aqueous conversion of [Ag(C2H8N2)(H2O)2]⁺ (roughly tetrahedral, singlet, ligand bound by 2 amine N) to [Ag(C2H8N2)(H2O)]⁺ (trigonal planar, singlet, ligand bound by 2 amine N), balanced by liquid water; ligand, in any protonation state: ethylenediamine
functional: ωB97M-V/SMD//B3LYP-D4 with no outer waters
remark: not checked against measurements
ΔG⦵ at 25 °C: -7.2 kJ/mol

aqueous conversion of [Cu(C4H5O6)(H2O)5]⁺ (octahedral, doublet, ligand bound by 1 carboxyl O, protonated at alcohol O ×2 and carboxyl O) to [Cu(C4H5O6)(H2O)3]⁺ (octahedral, doublet, ligand bound by 1 alcohol OH and 2 carboxyl O, protonated at alcohol O, carboxyl O and coordinated alcohol O), balanced by liquid water; ligand, in any protonation state: L-tartrate
functional: ωB97M-V/SMD//B3LYP-D4 with no outer waters
remark: not checked against measurements
ΔG⦵ at 25 °C: -2.1 kJ/mol

aqueous conversion of [MoO3Cl2(H2O)]²⁻ (distorted octahedral, singlet) to [MoO2Cl2(OH)2]²⁻ (octahedral, singlet), balancing H2O in the liquid state
functional: r²SCAN-D4/SMD//B3LYP-D4 with no outer waters
remark: not checked against measurements
ΔG⦵ at 25 °C: -1.8 kJ/mol

aqueous conversion of [WO2(C4H4O6)(OH)]⁻ (distorted octahedral, singlet, ligand bound by 1 alcohol O and 2 carboxyl O, protonated at alcohol O and carboxyl O) to [WO2(C4H4O6)(OH)]⁻ (trigonal bipyramidal, singlet, ligand bound by 1 alcohol O and 1 carboxyl O, protonated at alcohol O and carboxyl O), ligand, in any protonation state: L-tartrate
functional: PBE0-D3(BJ)/SMD//B3LYP-D4 with no outer waters
remark: not checked against measurements
ΔG⦵ at 25 °C: -1.5 kJ/mol

the aqueous conversion of [Zr(NO2)(OH)3(H2O)2] (distorted octahedral, singlet, ligand bound by 1 O) to [Zr(NO2)(OH)3(H2O)3] (capped octahedral, singlet, ligand bound by 1 O), balanced by liquid water; ligand, in any protonation state: nitrite
functional: PBE0-D3(BJ)/SMD//B3LYP-D4 with no outer waters
remark: not checked against measurements
ΔG⦵ at 25 °C: 33.6 kJ/mol

aqueous conversion of [Fe(NH2OH)(H2O)5]²⁺ (octahedral, quintet, ligand bound by 1 O on N, protonated at amine N) to [Fe(NH2OH)(H2O)4]²⁺ (trigonal bipyramidal, quintet, ligand bound by 1 O on N, protonated at amine N), balanced by liquid water; ligand, in any protonation state: hydroxylamine
functional: r²SCAN-D4/SMD//B3LYP-D4 with no outer waters
remark: not checked against measurements
ΔG⦵ at 25 °C: 11.8 kJ/mol

aqueous conversion of [Co(NH2OH)2(H2O)4]²⁺ (octahedral, quartet, ligand bound by 1 O on N and 1 amine N, protonated at O on N and amine N) to [Co(NH2OH)2(H2O)3]²⁺ (trigonal bipyramidal, quartet, ligand bound by 2 O on N, protonated at amine N ×2), balanced by liquid water; ligand, in any protonation state: hydroxylamine
functional: PBE0-D3(BJ)/SMD//B3LYP-D4 with no outer waters
remark: not checked against measurements
ΔG⦵ at 25 °C: 20.7 kJ/mol

aqueous conversion of [Co(C2H3N3)(H2O)5]³⁺ (octahedral, singlet, ligand bound by 1 ring N, protonated at ring N) to [Co(C2H4N3)(OH)(H2O)4]³⁺ (octahedral, quintet, ligand bound by 1 ring N, protonated at ring N ×2), balanced by liquid water; ligand, in any protonation state: 1,2,4-triazole
functional: ωB97M-V/SMD//B3LYP-D4 with no outer waters
remark: not checked against measurements
ΔG⦵ at 25 °C: 53.0 kJ/mol

aqueous conversion of [Co(C3H2O4)(H2O)4] (octahedral, quartet, ligand bound by 2 carboxyl O) to [Co(C3H2O4)(H2O)3] (trigonal bipyramidal, quartet, ligand bound by 2 carboxyl O), balanced by liquid water; ligand, in any protonation state: malonate
functional: PBE0-D3(BJ)/SMD//B3LYP-D4 with no outer waters
remark: not checked against measurements
ΔG⦵ at 25 °C: 5.1 kJ/mol

the aqueous conversion of [In(C2H3O2)(OH)(H2O)4]⁺ (octahedral, singlet, ligand bound by 1 carboxyl O) to [In(C2H3O2)(OH)(H2O)3]⁺ (octahedral, singlet, ligand bound by 2 carboxyl O), balanced by liquid water; ligand, in any protonation state: acetate
functional: PBE0-D3(BJ)/SMD//B3LYP-D4 with no outer waters
remark: not checked against measurements
ΔG⦵ at 25 °C: -2.5 kJ/mol

aqueous conversion of [ZrCl(OH)(H2O)6]²⁺ (dodecahedral, singlet) to [ZrCl(OH)(H2O)5]²⁺ (pentagonal bipyramidal, singlet), balancing H2O in the liquid state
functional: ωB97M-V/SMD//B3LYP-D4 with 12 explicit outer waters and a learned potential's vibrations
remark: not checked against measurements; unsure by about 10 kJ/mol
ΔG⦵ at 25 °C: 33.0 kJ/mol

aqueous conversion of [Sr(SO4)(H2O)7] (dodecahedral, singlet, ligand bound by 1 sulfuryl O) to [Sr(SO4)(H2O)6] (pentagonal bipyramidal, singlet, ligand bound by 1 sulfuryl O), balanced by liquid water; ligand, in any protonation state: sulfate
functional: r²SCAN-D4/SMD//B3LYP-D4 with no outer waters
remark: not checked against measurements
ΔG⦵ at 25 °C: 1.6 kJ/mol

aqueous conversion of [AsO2(HO2)(OH)]⁻ (tetrahedral, singlet, ligand bound by 1 O, protonated at O) to [AsO(HO2)(OH)3]⁻ (trigonal bipyramidal, singlet, ligand bound by 1 O, protonated at O), balanced by liquid water; ligand, in any protonation state: peroxide
functional: LC-ωPBE-D3(BJ)/SMD//B3LYP-D4 with no outer waters
remark: not checked against measurements
ΔG⦵ at 25 °C: 29.1 kJ/mol

aqueous conversion of [NiCl3(H2O)3]⁻ (octahedral, triplet) to [NiCl3(H2O)2]⁻ (square pyramidal, triplet), balancing H2O in the liquid state
functional: r²SCAN-D4/SMD//B3LYP-D4 with no outer waters
remark: not checked against measurements
ΔG⦵ at 25 °C: 8.0 kJ/mol

aqueous conversion of [Si(C6H5O3)(OH)4]⁻ (trigonal bipyramidal, singlet, ligand bound by 1 phenolic O) to [SiO(C6H5O3)(OH)2]⁻ (tetrahedral, singlet, ligand bound by 1 phenolic O), balanced by liquid water; ligand, in any protonation state: maltolate
functional: LC-ωPBE-D3(BJ)/SMD//B3LYP-D4 with no outer waters
remark: not checked against measurements
ΔG⦵ at 25 °C: 1.0 kJ/mol

aqueous conversion of [Si(C4H4O5)(OH)2(H2O)] (trigonal bipyramidal, singlet, ligand bound by 1 alcohol O and 1 carboxyl O, protonated at carboxyl O) to [Si(C4H5O5)(OH)3] (tetrahedral, singlet, ligand bound by 1 alcohol O, protonated at carboxyl O ×2), balanced by liquid water; ligand, in any protonation state: L-malate
functional: LC-ωPBE-D3(BJ)/SMD//B3LYP-D4 with no outer waters
remark: not checked against measurements
ΔG⦵ at 25 °C: -7.9 kJ/mol

aqueous conversion of [Fe(C6H5N3)(H2O)5]³⁺ (octahedral, sextet, ligand bound by 1 ring N, protonated at ring N) to [Fe(C6H5N3)(H2O)6]³⁺ (capped trigonal prismatic, sextet, ligand bound by 1 ring N, protonated at ring N), balanced by liquid water; ligand, in any protonation state: benzotriazole
functional: ωB97M-V/SMD//B3LYP-D4 with no outer waters
remark: not checked against measurements
ΔG⦵ at 25 °C: 36.0 kJ/mol

aqueous conversion of [Zn(C2H4NO2)(H2O)4]⁺ (octahedral, singlet, ligand bound by 1 O on N and 1 carbonyl O, protonated at amide N) to [Zn(C2H4NO2)(H2O)3]⁺ (trigonal bipyramidal, singlet, ligand bound by 1 O on N and 1 carbonyl O, protonated at amide N), balanced by liquid water; ligand, in any protonation state: acetohydroxamate
functional: PBE0-D3(BJ)/SMD//B3LYP-D4 with no outer waters
remark: not checked against measurements
ΔG⦵ at 25 °C: 1.3 kJ/mol

aqueous conversion of [Ni(C6H4O2)2(H2O)2]²⁻ (octahedral, triplet, ligand bound by 4 phenolic O) to [Ni(C6H4O2)2]²⁻ (square planar, singlet, ligand bound by 4 phenolic O), balanced by liquid water; ligand, in any protonation state: catecholate
functional: ωB97M-V/SMD//B3LYP-D4 with no outer waters
remark: not checked against measurements
ΔG⦵ at 25 °C: 8.0 kJ/mol

aqueous conversion of [Ge(OH)3(H2O)2]⁺ (trigonal bipyramidal, singlet) to [Ge(OH)3(H2O)3]⁺ (octahedral, singlet), balancing H2O in the liquid state
functional: PBE0-D3(BJ)/SMD//B3LYP-D4 with no outer waters
remark: not checked against measurements
ΔG⦵ at 25 °C: 23.7 kJ/mol

aqueous conversion of [CoF6]³⁻ (octahedral, singlet) to [CoF6]³⁻ (octahedral, quintet)
functional: LC-ωPBE-D3(BJ)/SMD//B3LYP-D4 with no outer waters
remark: not checked against measurements; a species may have a lower form
ΔG⦵ at 25 °C: -20.0 kJ/mol

aqueous conversion of [VO(O2)(OH)(H2O)3] (distorted pentagonal bipyramidal, singlet, ligand bound by 2 O) to [VO(HO2)(OH)2] (tetrahedral, singlet, ligand bound by 1 O, protonated at O), balanced by liquid water; ligand, in any protonation state: peroxide
functional: ωB97M-V/SMD//B3LYP-D4 with no outer waters
remark: not checked against measurements
ΔG⦵ at 25 °C: -26.1 kJ/mol

aqueous conversion of [Ge(C3H4O3)(OH)2(H2O)] (trigonal bipyramidal, singlet, ligand bound by 1 alcohol O and 1 carboxyl O) to [Ge(C3H5O3)(OH)3] (tetrahedral, singlet, ligand bound by 1 alcohol O, protonated at carboxyl O), balanced by liquid water; ligand, in any protonation state: L-lactate
functional: PBE0-D3(BJ)/SMD//B3LYP-D4 with no outer waters
remark: not checked against measurements
ΔG⦵ at 25 °C: 7.0 kJ/mol

aqueous conversion of [Cd(NO3)2(H2O)4] (pentagonal bipyramidal, singlet, ligand bound by 3 O) to [Cd(NO3)2(H2O)2] (octahedral, singlet, ligand bound by 4 O), balanced by liquid water; ligand, in any protonation state: nitrate
functional: LC-ωPBE-D3(BJ)/SMD//B3LYP-D4 with no outer waters
remark: not checked against measurements
ΔG⦵ at 25 °C: 0.9 kJ/mol

aqueous conversion of [Si(C6H6O7)(OH)2(H2O)] (trigonal bipyramidal, singlet, ligand bound by 1 alcohol O and 1 carboxyl O, protonated at carboxyl O ×2) to [Si(C6H6O7)(OH)2] (tetrahedral, singlet, ligand bound by 1 alcohol O and 1 carboxyl O, protonated at carboxyl O ×2), balanced by liquid water; ligand, in any protonation state: citrate
functional: r²SCAN-D4/SMD//B3LYP-D4 with no outer waters
remark: not checked against measurements
ΔG⦵ at 25 °C: -14.8 kJ/mol

the aqueous conversion of [Zn(CH5N)(H2O)5]²⁺ (octahedral, singlet, ligand bound by 1 amine N) to [Zn(CH5N)(H2O)4]²⁺ (trigonal bipyramidal, singlet, ligand bound by 1 amine N), balanced by liquid water; ligand, in any protonation state: methylamine
functional: ωB97M-V/SMD//B3LYP-D4 with 12 explicit outer waters and a learned potential's vibrations
remark: not checked against measurements; unsure by about 10 kJ/mol
ΔG⦵ at 25 °C: 9.0 kJ/mol

aqueous conversion of [Al(C4H3O6)(H2O)3] (octahedral, singlet, ligand bound by 1 alcohol O and 2 carboxyl O, protonated at alcohol O) to [Al(C4H4O6)(OH)(H2O)3] (octahedral, singlet, ligand bound by 1 alcohol O and 1 carboxyl O, protonated at alcohol O and carboxyl O), balanced by liquid water; ligand, in any protonation state: L-tartrate
functional: ωB97M-V/SMD//B3LYP-D4 with 12 explicit outer waters and a learned potential's vibrations
remark: not checked against measurements; unsure by about 10 kJ/mol
ΔG⦵ at 25 °C: 21.0 kJ/mol

aqueous conversion of [Ru(C2H3O2)2(H2O)4]⁺ (octahedral, doublet, ligand bound by 2 carboxyl O) to [Ru(C2H3O2)(C2H4O2)(OH)(H2O)3]⁺ (octahedral, doublet, ligand bound by 2 carboxyl O, protonated at carboxyl O), balanced by liquid water; ligand, in any protonation state: acetate
functional: r²SCAN-D4/SMD//B3LYP-D4 with no outer waters
remark: not checked against measurements
ΔG⦵ at 25 °C: -2.0 kJ/mol

formation of trigonal bipyramidal [WO2(OH)2(H2O)] (singlet) from distorted octahedral [WO2(OH)2(H2O)2] (singlet) in water, balancing H2O in the liquid state
functional: ωB97M-V/SMD//B3LYP-D4 with no outer waters
remark: not checked against measurements
ΔG⦵ at 25 °C: 1.0 kJ/mol

aqueous conversion of [Y(OH)4(H2O)2]⁻ (octahedral, singlet) to [Y(OH)4(H2O)3]⁻ (capped trigonal prismatic, singlet), balancing H2O in the liquid state
functional: ωB97M-V/SMD//B3LYP-D4 with 12 explicit outer waters and a learned potential's vibrations
remark: not checked against measurements; unsure by about 10 kJ/mol
ΔG⦵ at 25 °C: 6.0 kJ/mol

aqueous conversion of [Sn(OH)4(H2O)2] (distorted octahedral, singlet) to [Sn(OH)4] (tetrahedral, singlet), balancing H2O in the liquid state
functional: ωB97M-V/SMD//B3LYP-D4 with no outer waters
remark: not checked against measurements
ΔG⦵ at 25 °C: 16.1 kJ/mol

aqueous conversion of [Mn(C6H5O7)(H2O)4]⁻ (octahedral, sextet, ligand bound by 2 carboxyl O, protonated at alcohol O) to [Mn(C6H5O7)(H2O)2]⁻ (trigonal bipyramidal, sextet, ligand bound by 1 alcohol OH and 2 carboxyl O, protonated at coordinated alcohol O), balanced by liquid water; ligand, in any protonation state: citrate
functional: ωB97M-V/SMD//B3LYP-D4 with no outer waters
remark: not checked against measurements
ΔG⦵ at 25 °C: -4.0 kJ/mol